{"compound": "InTe-I", "method": "r2SCAN+rVV10", "occupied Te 5p band center relative to the Fermi level [eV]": -3.05}
{"compound": "Ba3GaSb", "space_group": "C2/m, #12", "method": "r2SCAN+rVV10", "occupied Sb 5s band center relative to the Fermi level [eV]": -8.64, "per-atom electron population of the occupied Sb(5p) states": 4.9, "occupied Sb 5p band center relative to the Fermi level [eV]": -1.88}